Simulation summary

VSnPtSe6 [P3m1, #156], +1% uniaxial strain along [11-20] by rev-vdW-DF2 → mean transverse strain -0.383 %
TmCuAs2 [P4/nmm, #129] by DFT-PBE (remark: not the ground state) → net magnetic moment 0.37 μB per atom
TiTa2NbO8 [Immm, #71] by DFT-r2SCAN → density of states within about 0.4 eV of the Fermi level 0.497 states/eV per atom
InGa4N5 [R3m, #160], -1.5% biaxial strain in the (0001) plane by DFT-PBEsol → mean electron effective mass 0.11 electron masses
gallia (Ga2O3) [Pbcn, #60] by DFT (LDA) → computed band gap 2.46 eV [experiment: Ga2O3 (C2/m): band gap = 4.8 eV]
boron arsenide (BAs), 2D sheet by r2SCAN+rVV10 → computed smallest direct gap 0.980 eV
SnCrTe3, 2D sheet by DFT-HSE06 (remark: doubtful: the step to a band edge, which was taken from another method's bands, may not hold here) → computed band gap 0.77 eV
GaAlN2 [P3m1, #156] by HSE06@PBE → computed smallest direct gap 3.875 eV